First-principles data

Q: What does optB88-vdW//rev-vdW-DF2 give for MoOCl2 on O-precovered Mo(110) (6.2 O/nm²) (cell cross-section 1.12 nm^2) (remark: the same calculation in rev-vdW-DF2 missed its lab check on clean surfaces; the layer rearranges into a higher form than its reference, and a lower one may exist; an adsorbed state may be short-lived)?
A: The chemisorption or physisorption energy (negative if bound) is -3.77 eV and the coverage-induced change in adsorption energy from the clean surface (positive if weaker) is 1.27 eV.

Q: What does RPBE//rev-vdW-DF2 give for the Al(CH2CHCH2)Cl2 adsorbate on the Al/Ir-terminated IrAl(110) facet (remark: the same calculation in rev-vdW-DF2 missed its lab check)?
A: The chemisorption or physisorption energy (negative if bound) is -1.41 eV and the ΔE_form (ref. Al(s), CH4(g), HCl(g), H2(g)) is 0.23 eV.